DFT results

Q: What does PBEsol give for CoPtPd4Ni2 [R3m]?
A: The magnetic moment is 0.5 μB/atom.

Task: estimate the WC result for a Sb_As[0] center (site 2 of 2) in Al₃AsSb₂ [P3m1] (cell size N_atoms = 48).
Answer: theoretical widest gap near the Fermi level 0.243 eV and theoretical gap between filled and empty levels 0.243 eV

Task: estimate the r2SCAN result for MoWO6 [P4/mmm].
Answer: volume 14 Å³/atom

Q: What does r2SCAN give for a Pb_Pt center in PtNiCuAl₃ [R3m] (doped with 14.3% lead)?
A: The lattice constant a is 4.069 Å, the lattice constant c is 20.23 Å, the mean distance from the doped site to its 8 nearest neighbours is 2.730 Å and the change in volume per atom is 2.091 %.